{"formula": "Mo8 O48 Re1 Sc15", "sg": "Fmm2, no. 42", "xc": "r2SCAN", "remark": "the magnetic order is undecided", "maximum on-site magnetic moment [μ_B]": 1.10, "spontaneous magnetization [T]": 0.06, "FM stabilisation energy against the most favourable competing order [meV per magnetic atom]": 0.0}
{"formula": "Mg1 N1 Sc2", "sg": "P63/mmc, no. 194", "xc": "PBEsol", "average surface energy γ_avg of the Wulff particle [J/m^2]": 1.24, "fraction of the Wulff shape covered by the predominant {hkl} family [%]": 40, "equilibrium crystal shape (ECS) flatness": 1.08, "elongation of the Wulff shape": 1, "equilibrium morphology sphericity": 0.93, "nanoparticle formation energy (size 5 nm) [eV atom⁻¹]": -0.872}
{"formula": "(100)-oriented Ir3 Mg1 Sc2 surface", "sg": "Cmmm, no. 65", "xc": "r2SCAN", "work function [eV]": 4.26}
{"formula": "B2 Ir2 Sm1", "sg": "Fddd, no. 70", "xc": "r2SCAN", "shear modulus of elasticity [GPa]": 53, "E [GPa]": 147}